Computed values

HgBe₃S₂Se₂ (space group #160), (112̄0)-oriented surface, 9.1 Å film / PBEsol / E_surf 0.17 J/m2
BaSi (space group Cmcm), (100) surface, 5.0 Å film / optB88-vdW (remark: doubtful: it includes the strain energy of another functional's geometry) / E_surf 0.99 J/m2
CsCl-type RuHf, (1 1 0)-oriented surface, 6.8 Å film / PBE (remark: doubtful: it includes the strain energy of another functional's geometry) / E_surf 2.37 J/m2
VCsBr₃ (space group #194), (112̄0)-oriented surface, 11.2 Å film / PBE (remark: not the ground state; doubtful: it includes the strain energy of another functional's geometry) / E_surf 0.17 J/m2